First-principles data

rev-vdW-DF2//r2SCAN+rVV10 gives the etch step (*Ge)(*GeH)2Ge(OH) + HF(g) → (*GeH)2GeF(OH) + *GeH (HF breaking the Ge-Ge back bond) on Ge(110) with a single hydrogen atom chemisorbed on each first-layer germanium atom (1.36 nm² cell) (remark: r2SCAN+rVV10 missed its lab check on barriers) an activation barrier (from the adsorbed state) of 1.72 eV, a transition-state energy (relative to the separated reactants) of 1.20 eV and a reverse barrier of 1.21 eV.